At the r2SCAN meta-GGA level, MgRh3B (Amm2) shows a plasma frequency ωp of 5.19 eV, a √⟨v_F²⟩ of 4.41 ×10⁵ m/s, a ρ0λ product of 8.73 ×10⁻¹⁶ Ω m², an ωp,min of 4.50 eV, a ħω_p (max) of 6.12 eV and a product of resistivity and electron mean free path along the most favourable axis of 5.96 ×10⁻¹⁶ Ω m².
According to r2SCAN meta-GGA, TiV (P4/nmm) has a plasma frequency ωp of 3.82 eV, a √⟨v_F²⟩ of 2.43 ×10⁵ m/s, a ρ0λ product of 9.28 ×10⁻¹⁶ Ω m², an ωp,min of 3.71 eV, a ħω_p (max) of 3.86 eV and a product of resistivity and electron mean free path along the most favourable axis of 8.75 ×10⁻¹⁶ Ω m².